DFT results

## monoclinic ordered Hf₁.₅Zr₁.₅N₂ (space group #8)
PET-OMat-S (machine-learned potential) results
arithmetic mean of the Voigt and Reuss shear moduli: 102.2 GPa
Young's modulus E in the Hill approximation: 259.0 GPa
ν_VRH: 0.268
aggregate compressional wave velocity VP: 5.657 km/s
transverse wave speed cT in a polycrystalline solid: 3.186 km/s
elastic Debye temperature θD: 435.1 K

## rock-salt GeSe (space group Fm-3m)
PET-MAD-S 1.6 (machine-learned potential) results
arithmetic mean of the Voigt and Reuss shear moduli: 37.16 GPa
Young's modulus E in the Hill approximation: 91.88 GPa
elastic constant C11: 154.5 GPa
elastic constant C12: 9.88 GPa
elastic constant C44: 22.98 GPa
ν_VRH: 0.236

## hexagonal WSeTe (space group #187)
PBE+D3(BJ) results
arithmetic mean of the Voigt and Reuss shear moduli: 44.19 GPa
Young's modulus E in the Hill approximation: 104.0 GPa
elastic constant C11: 173.7 GPa
elastic constant C12: 29.63 GPa
elastic constant C13: 14.30 GPa

## monoclinic EuScMn₄P₄ (space group #10)
SevenNet-0 (machine-learned potential) results
arithmetic mean of the Voigt and Reuss shear moduli: 49.90 GPa
Young's modulus E in the Hill approximation: 126.5 GPa
ν_VRH: 0.268
aggregate compressional wave velocity VP: 5.299 km/s
transverse wave speed cT in a polycrystalline solid: 2.984 km/s
elastic Debye temperature θD: 392.1 K

## tetragonal LaB₅P (space group #99)
MACE-MPA-0 (machine-learned potential) results
arithmetic mean of the Voigt and Reuss shear moduli: 68.33 GPa
Young's modulus E in the Hill approximation: 181.3 GPa
elastic constant C11: 372.3 GPa
elastic constant C12: 87.45 GPa
elastic constant C13: 88.23 GPa
elastic constant C33: 301.4 GPa

## 2H-Si₀.₅Ge₀.₅
LDA results
arithmetic mean of the Voigt and Reuss shear moduli: 59.22 GPa
Young's modulus E in the Hill approximation: 144.2 GPa
elastic constant C11: 174.1 GPa
elastic constant C12: 47.92 GPa
elastic constant C13: 30.30 GPa

## orthorhombic Ga₃AlP₃Sb (space group #38)
GFN1-xTB (tight binding) results
arithmetic mean of the Voigt and Reuss shear moduli: 33.38 GPa
Young's modulus E in the Hill approximation: 85.96 GPa
ν_VRH: 0.287
Vickers hardness (empirical model): 5.041 GPa
aggregate compressional wave velocity VP: 5.285 km/s
transverse wave speed cT in a polycrystalline solid: 2.886 km/s

## trigonal CdS (space group #154), on the lattice of HgS
rev-vdW-DF2 results
arithmetic mean of the Voigt and Reuss shear moduli: 21.00 GPa
Young's modulus E in the Hill approximation: 54.96 GPa
elastic constant C11: 70.91 GPa
elastic constant C12: 29.44 GPa
elastic constant C13: 37.24 GPa
elastic constant C33: 85.05 GPa
experiment: unstrained CdS (hexagonal, P63mc): shear modulus = 15 GPa (293 K, polycrystal average from single-crystal data), Young's modulus = 42 GPa (293 K, polycrystal average from single-crystal data)

## orthorhombic GeZr₂O₆ (space group #21)
rigid-ion Morse (force field) results
arithmetic mean of the Voigt and Reuss shear moduli: 7.88 GPa
Young's modulus E in the Hill approximation: 22.93 GPa
ν_VRH: 0.456
aggregate compressional wave velocity VP: 5.968 km/s
transverse wave speed cT in a polycrystalline solid: 1.701 km/s
elastic Debye temperature θD: 200.8 K

## Y3Sc2GaN6 (space group P3m1)
PET-OMAD-S (machine-learned potential) results
arithmetic mean of the Voigt and Reuss shear moduli: 93.18 GPa
Young's modulus E in the Hill approximation: 238.4 GPa
elastic constant C11: 325.9 GPa
elastic constant C12: 126.1 GPa
elastic constant C13: 90.12 GPa
elastic constant C33: 355.1 GPa

## TiCoCu2Al8 (space group P422)
SevenNet-0 (machine-learned potential) results
arithmetic mean of the Voigt and Reuss shear moduli: 12.31 GPa
Young's modulus E in the Hill approximation: 35.47 GPa
elastic constant C11: 128.0 GPa
elastic constant C12: 109.8 GPa
elastic constant C13: 84.97 GPa
elastic constant C33: 100.6 GPa

## tetragonal ordered Sc₀.₅In₀.₅N (space group #123)
MACE-MPA-0 (machine-learned potential) results
arithmetic mean of the Voigt and Reuss shear moduli: 115.3 GPa
Young's modulus E in the Hill approximation: 285.3 GPa
elastic constant C11: 362.8 GPa
elastic constant C12: 75.83 GPa
elastic constant C13: 110.7 GPa
elastic constant C33: 306.7 GPa